Simulation summary

BeCu2SnSeS3 (space group P1), at 10 GPa; r²SCAN0; computed energy gap 2.89 eV
ZrPt6Al (space group P4/mmm, no. 123); DFT-PBEsol; lowest optical phonon frequency at Γ (imaginary shown as negative) 85.38 cm⁻¹; phonon resistivity ρph perpendicular to c at T = 300 K 25.41 micro-ohm cm; e-ph resistivity at 300 K (I ∥ c) 26.21 micro-ohm cm; electron-phonon mass enhancement parameter λ 0.250; electron mean free path at 300 K 7.786 nm
hexagonal diamond silicon, -1.5% biaxial strain parallel to (0001); DFT (LDA); lowest optical phonon frequency at Γ (imaginary shown as negative) 94.49 cm⁻¹
Zn2Cu3Ge (space group R-3m, no. 166); PET-OMat-S (machine-learned potential); second-order elastic constant C44 40.63 GPa; Poisson's ratio (Hill) 0.333; longitudinal sound velocity vl (polycrystalline) 4.495 km s⁻¹; isotropic aggregate VS 2.250 km s⁻¹; Debye temperature ΘD from the average sound velocity 312.7 K
Cu2ZrCl6 (space group R-3, no. 148); DFT (LDA); second-order elastic constant C33 43.84 GPa; second-order elastic constant C44 9.11 GPa; Poisson's ratio (Hill) 0.346
InGaNBi (space group Pmn2_1, no. 31); PBEsol+D3(BJ); N(E) within ~0.2 eV of EF 0.220 states/eV per atom
In2SeBr4 (space group I4/mmm, no. 139); PET-OMat-S (machine-learned potential); volume per atom 36.4 Å^3/atom
HfGeO4 (space group I-4m2); DFT-HSE06; computed energy gap 4.80 eV